Simulation summary

Formula	Case	Theory	Remark	Result
TiN(111), with a full layer of O in the places of the next N, and H on one O in three	reaction Ru(C6H6)(chd) → Ru(C6H6)* + chd (Ru(C6H6)(chd) = (benzene)(1,3-cyclohexadiene)ruthenium), 0.93 nm² cell	r²SCAN+rVV10	-	newly formed Ru-O bond length in the product 2.13 Å
amorphous Al2O3 with 7.2 OH per 100 Å² of surface	reaction O-H* + MoO2(acac)2 → O-MoO2(acac)* + Hacac (MoO2(acac)2 = bis(acetylacetonato)dioxomolybdenum) at a full inhibitor layer of (dimethylamino)trimethylsilane (bound by SiMe3(NMe2) + H* → SiC3H9* + C2H7N; 2.7 per nm²), less one molecule per cell,, at a gas pressure of 10 Pa, in a 1.11 nm² simulation cell	transition-state theory on ωB97M-V//r²SCAN+rVV10	not checked against measurements; crowded by its periodic images; one patch of a glass that a learned potential made; the slab has a lower form; with estimated vibrations	Arrhenius parameter Ea for the rate constant from the adsorbed state at 250 °C 1.01 eV; log10 of the surface reaction rate constant relative to the adsorbed state, k in s⁻¹, T = 250 °C 3.4